At the vdW-DF-C09 level, a (10-10) slab of Co1 Ge1 Ti1 (film thickness ~10 Å, plane indexed on the ordered lattice) shows a density of states within about 0.2 eV of the Fermi level of 1.082 states/eV per atom.

According to DFT-LDA, S substituting for Br (next to 3 Pb) in a sheet of CaPb2Br6 (1 in 18) has an electron affinity of 6.5 eV.

According to HSE06 hybrid DFT, the (110) surface of Ir2Si (space group Fm-3m) (11.9 Å film) has a calculated band gap of 0.0 eV.

According to r2SCAN meta-GGA, a freestanding sheet of S2 Se2 Sn1 V1 (space group Pm) (1-layer) (remark: doubtful) has a work function of 6.0 eV.

According to HSE06 hybrid DFT, Fe incorporated on the Cr sublattice in B1 Cr2 (space group I4/mcm) (substituted fraction x = 1/16) has a density of states within about 0.4 eV of the Fermi level of 0.438 states/eV per atom.

According to DD-RSH-CAM, glaserite-type K3NaMo2O8 (space group P-3m1) has a calculated widest gap near the Fermi level of 8.918 eV and a calculated gap between filled and empty levels of 8.918 eV.

At the r2SCAN meta-GGA level, the (101) surface of Al1 Fe2 Ti3 (space group P4/mmm) (5.6 Å thick film) shows a work function of 3.9 eV.

At the HSE03 level, Ga4BNP4 (space group Cm) shows a calculated smallest direct gap of 1.360 eV and a hole mass (harmonic mean over directions) of 0.259 m_e.